DFT results

m-HfO2(-111) fluorinated to 18.3 F per nm², reaction Hf* + 4 F* + pyridine(g) → Hf vacancy + HfF4(py)(g) (py = pyridine) at a top Hf atom (originally bonded to 6 F; already out on the surface, 6.3 Å from its lattice site), rebuilt surface, 1.31 nm² simulation cell / r2SCAN+rVV10 (remark: not checked against measurements; the surface has many rebuilt forms, and lower ones may exist; the surface is metastable, as it has a lower form) / overall reaction energy per atom removed 1.39 eV